Simulation summary

| crystal | space group | case | method | result |
|---|---|---|---|---|
| (110) half-Heusler ZrPdSn surface | - | 4.5-Å-thick slab | PBEsol | specific surface energy 1.71 J/m^2 |
| alpha-Ta2C | P-3m1 | B substituting for C, 1 in 9 | PBEsol | unit-cell parameter a 3.100 angstrom; c lattice constant 4.936 angstrom; ⟨dNN⟩ (dopant site, 6-fold coordination) 2.207 angstrom; relative change in mean atomic volume 0.533 % |
| WAl5 | P6322 | (10-10) surface, 12.6 Å film | LDA | mean nearest-neighbour (NN) spacing 2.661 angstrom; height difference between the highest and lowest nuclei in the film 11.30 angstrom; min. internuclear distance 2.558 angstrom |
| vacancy-ordered double perovskite cesium hexachlorotungstate(IV) | - | (111)-oriented surface, 12.2-Å-thick slab | r2SCAN | workfunction 3.95 eV |